Simulation summary

Within rev-vdW-DF2, atomic P surface species on the Al-terminated (110) face of Al3Ta is found to have a shortest bond from adsorbate P to surface Al of 2.29 Å and a shortest bond from adsorbate P to surface Ta of 2.76 Å. PF3 adsorbed on Al-terminated RuAl(100) precovered with 7.4 Al per nm² (1.07 nm² cell) was studied in rev-vdW-DF2, where its shortest bond from adsorbate P to surface Al equals 2.52 Å and its F-P bond length within the adsorbate equals 1.58 Å.